Calculated properties

| Compound | Space group | System | Method | Result |
|---|---|---|---|---|
| UAl<sub>4</sub> intermetallic | Imma, No. 74 | (101) surface plane | RPBE | DFT-RPBE adsorption energy E<sub>ads</sub> of Cl -1.80 eV; DFT-RPBE OH adsorption energy -1.41 eV; ΔE(*Cl) − ΔE(*OH) (GGA-RPBE) -0.39 eV |
| nickel arsenide NiAs | I4/mmm, No. 139 | (001) surface plane | RPBE | DFT-RPBE adsorption energy E<sub>ads</sub> of Cl 0.06 eV |
| TaNi<sub>6</sub>Sn intermetallic | Pmm2, No. 25 | (001) surface plane | RPBE | DFT-RPBE adsorption energy E<sub>ads</sub> of Cl -1.73 eV; DFT-RPBE OH adsorption energy -1.36 eV; ΔE(*Cl) − ΔE(*OH) (GGA-RPBE) -0.37 eV |
| HfZn intermetallic | Pm-3m, No. 221 | (100) surface plane | RPBE | DFT-RPBE adsorption energy E<sub>ads</sub> of Cl -2.69 eV; DFT-RPBE OH adsorption energy -2.25 eV; ΔE(*Cl) − ΔE(*OH) (GGA-RPBE) -0.44 eV |
| CoBe<sub>3</sub>Al<sub>2</sub> intermetallic | R-3m, No. 166 | (01-12) surface plane | RPBE | DFT-RPBE adsorption energy E<sub>ads</sub> of Cl -1.73 eV; DFT-RPBE OH adsorption energy -1.77 eV; ΔE(*Cl) − ΔE(*OH) (GGA-RPBE) 0.03 eV |
| Ni6Sn2GeSi | Pmm2 | (010) surface | RPBE | DFT-RPBE adsorption energy E<sub>ads</sub> of Cl -0.91 eV; DFT-RPBE OH adsorption energy 0.04 eV; ΔE(*Cl) − ΔE(*OH) (GGA-RPBE) -0.95 eV |
| Hf2Ni2Sn | P42/mnm | (101) surface | RPBE | DFT-RPBE adsorption energy E<sub>ads</sub> of Cl -1.86 eV; DFT-RPBE OH adsorption energy -1.35 eV; ΔE(*Cl) − ΔE(*OH) (GGA-RPBE) -0.50 eV |